Formula & Theory & Calculated band gap [eV] & expt. \\
\hline
baddeleyite TiO2 & DFT-HSE06 & 3.84 & TiO2 (phase not stated): band gap = 3.2 eV (pure) \\